{"formula": "Na₂SrPbI₆", "sg": "#146", "xc": "LDA", "remark": "doubtful", "electron effective mass [m_0]": 1.18}
{"formula": "ZnPb₃S₂Se₂", "sg": "#25", "xc": "r²SCAN", "remark": "doubtful", "electron effective mass [m_0]": 0.25}
{"formula": "TiMnTe4", "sg": "P-3m1", "case": "at 1 GPa", "xc": "r2SCAN+rVV10", "volume change [%]": -3.141}
{"formula": "Ba₂RuRhGe₂", "sg": "#115", "xc": "PBEsol", "incompressibility [GPa]": 30}
{"formula": "YSAt", "sg": "P21/m", "xc": "PBEsol", "electron effective mass [m_0]": 1.04}
{"formula": "Sn7Ge", "sg": "Cm", "case": "at 4 GPa", "xc": "r²SCAN", "softest optical mode frequency at q = 0 (negative if unstable) [cm-1]": 22.25}
{"formula": "RuIr", "sg": "#123", "xc": "PBEsol", "remark": "without LO-TO splitting", "maximum zone-center phonon frequency (no LO-TO splitting) [cm-1]": 179}
{"formula": "YRh₂PtB", "sg": "#123", "xc": "SCAN", "V/N [Å3/atom]": 14.7}
{"formula": "W₂Ru₅Ag", "sg": "#38", "xc": "SCAN", "average DOS within approximately ±0.2 eV of the Fermi level [states/eV per atom]": 0.738}
{"formula": "Ag2In", "sg": "Cmcm", "case": "+1.5% biaxial strain in the (001) plane, other dimensions held", "xc": "SevenNet-0 (machine-learned potential)", "softest optical mode frequency at q = 0 (negative if unstable) [cm-1]": 43.17}
{"formula": "CrIr3", "sg": "Pm-3m", "case": "-0.75% biaxial strain in the (110) plane", "xc": "LAK", "net magnetization [μB per atom]": 0.33}
{"formula": "PbSnSSe", "sg": "#160", "case": "at 1 GPa", "xc": "PET-OMAD-S (machine-learned potential)", "softest optical mode frequency at q = 0 (negative if unstable) [cm-1]": 42.20}
{"formula": "BeZnSe2", "sg": "Pna21", "case": "at 3 GPa", "xc": "B1WC", "calculated min. direct gap [eV]": 3.753}
{"formula": "MgCdZnO3", "sg": "P3m1", "xc": "PBEsol", "elastic stiffness c33 [GPa]": 221.6, "elastic stiffness c44 [GPa]": 20.34, "Poisson's ratio from the Hill-averaged bulk and shear moduli": 0.388, "longitudinal wave velocity of the polycrystalline aggregate [km s⁻¹]": 5.489, "polycrystalline transverse sound velocity [km s⁻¹]": 2.346, "Debye temperature from elastic wave velocities [K]": 333.8}
{"formula": "ScIr₂Ga₂", "sg": "#139", "case": "on the lattice of LaIr2Ga2", "xc": "HSE06", "calculated bandgap [eV]": 0.00}
{"formula": "Ba₄MgSe₅", "sg": "#166", "xc": "r²SCAN", "calculated bandgap [eV]": 2.22}
{"formula": "Be₂Si₂P₃Sb", "sg": "#5", "xc": "PET-OMat-S (machine-learned potential)", "remark": "without LO-TO splitting", "maximum zone-center phonon frequency (no LO-TO splitting) [cm-1]": 571}
{"formula": "MnAu5", "sg": "P-62m", "case": "at 9 GPa", "xc": "PBEsol", "remark": "without LO-TO splitting", "maximum zone-center phonon frequency (no LO-TO splitting) [cm-1]": 195}
{"formula": "BaSr₃O₄", "sg": "#221", "xc": "HISS", "V/N [Å3/atom]": 18.1}
{"formula": "BaCuSn₃", "sg": "#107", "xc": "PET-OMat-S (machine-learned potential)", "elastic stiffness c44 [GPa]": 20.78, "Poisson's ratio from the Hill-averaged bulk and shear moduli": 0.342, "longitudinal wave velocity of the polycrystalline aggregate [km s⁻¹]": 3.204, "polycrystalline transverse sound velocity [km s⁻¹]": 1.570, "Debye temperature from elastic wave velocities [K]": 173.7}
{"formula": "Cd3ZnS3Se", "sg": "R3m", "xc": "LDA", "hole eff. mass (directional harmonic avg.) [m_0]": 0.254, "shear modulus (VRH average) [GPa]": 21.10, "polycrystalline Young's modulus (Hill) [GPa]": 57.26, "elastic stiffness c11 [GPa]": 100.4, "elastic stiffness c12 [GPa]": 51.82}
{"formula": "ScHf₂N₃", "sg": "#71", "xc": "r²SCAN", "average DOS within approximately ±0.2 eV of the Fermi level [states/eV per atom]": 0.244, "direction-averaged Drude plasma frequency [eV]": 7.464, "directionally averaged resistivity–mean free path product [10⁻¹⁶ Ω m²]": 9.107}
{"formula": "ScSe", "sg": "#186", "xc": "r²SCAN", "enthalpy of formation [eV per atom]": -1.40}
{"formula": "ScHfCu₄", "sg": "#123", "xc": "r2SCAN+SOC", "V/N [Å3/atom]": 14.8}